Calculated properties

Calculations on a single Mg adatom at an A step (with a square microfacet) of Au(111) with RPBE (remark: the same calculation in r2SCAN+rVV10 missed its lab check on metal adatoms; the adatom is metastable, as it's lower once it enters or rearranges the surface) yield an E_ads(step foot) relative to the gas-phase atom (negative = exothermic) of -2.324 eV. With HSE, we obtain for a substitutional zinc impurity at the tin site in rutile tin dioxide (P42/mnm) (charge -1, spin 1/2, about Cs symmetry, nucleus: Sn with 6 O at 1.99 to 2.16 Å, 2.16 Å from the atom with the most spin) (remark: the isotropic part lacks core polarization) a smallest-magnitude ¹¹⁹Sn A-tensor principal component of 106 MHz, a ¹¹⁹Sn HFC tensor principal value (second largest in magnitude) of 111 MHz and a largest-magnitude ¹¹⁹Sn A-tensor principal component of 127 MHz. Calculations on gaseous Ti(C16H29Si)(C7H7) (C16H29Si has SMILES Cc1c(C(C)C)c(C(C)C)c(C)[c-]1[Si](C)(C)C, C7H7 has SMILES C1=CC=C[CH-]C=C1) (from the crystal with space group Cmce, 4 formula units per primitive cell, hypothetical packing copied from the Zr analogue) with rev-vdW-DF2 yield a magnitude of the molecular dipole of 2.56 D and a ⟨Ti–C⟩ of 2.268 angstrom. With PBEsol on HSE06 geometries, we obtain for W on Hf's site in HfO2 (Pca21) (charge -3, spin 1/2, about C1 symmetry, nucleus: O with 3 Hf at 2.03 to 2.15 Å, 3.11 Å from the atom with the most spin) (remark: the electron may be partly the host's own) an isotropic ¹⁷O hyperfine constant A_iso of -14.3 MHz, an anisotropic ¹⁷O hyperfine coupling constant b (A∥ = a + 2b) of -3.56 MHz, a nuclear quadrupole coupling constant of ¹⁷O of 1.65 MHz and a net unpaired spin inside the atomic Voronoi polyhedron of 0.034 electrons. Calculations on Sc on Ga's site next to interstitial N in wurtzite GaN (P63mc) (charge -1) with r²SCAN yield a QTAIM charge of a single Ga atom 2.8 Å away from the defect centre of 1.63 e, a QTAIM charge of a single N atom 2.9 Å away from the defect centre of -1.67 e, a QTAIM charge of a single Ga atom 3.0 Å away from the defect centre of 1.61 e, a mean Bader charge per atom for 2 N atoms lying 3.2 Å from the defect center of -1.61 e, a QTAIM charge of a single N atom 3.3 Å away from the defect centre of -1.61 e and a QTAIM charge of a single Ga atom 3.9 Å away from the defect centre of 1.60 e. With r2SCAN+rVV10, we obtain for initially bare AlN(10-10), after adsorbing 2.2 Cl per nm² (0.93 nm² cell) a highest occupied state of the slab's upper half relative to the vacuum level of -6.95 eV and a lowest unoccupied state in the upper half of the slab, referenced to the vacuum level of -5.75 eV. With HSE, we obtain for a substitutional chlorine impurity at the oxygen site complexed with a substitutional silicon impurity at the aluminum site in α-alumina (charge +1, spin 1/2, about C1 symmetry, nucleus: Cl with 3 Al at 2.12 to 2.23 Å and 1 Si at 2.38 Å, part of the defect, 2.38 Å from the atom with the most spin) (remark: this charge is never the stable one) a net unpaired spin inside the atomic Voronoi polyhedron of 0.106 electrons, a PAW-sphere s spin population of the atom of 0.008 electrons, a N_p↑ − N_p↓ in the atom's PAW sphere of 0.036 electrons and a d-orbital spin population in the atom's PAW sphere of 0.031 electrons. Calculations on the surface reaction SiH2I2* → SiH2I* + I* on silicon-terminated TaSi2(10-12) precovered with 3.9 N(CH3)2/nm² (slab area 1.53 × 10⁻¹⁴ cm² per cell) with RPBE//rev-vdW-DF2 (remark: the surface itself rearranges; the layer rearranges into a higher form than its reference, and a lower one may exist; an adsorbed state may be short-lived; only an estimate, as no saddle converged) yield a reverse barrier referenced to the products adsorbed separately of 1.99 eV.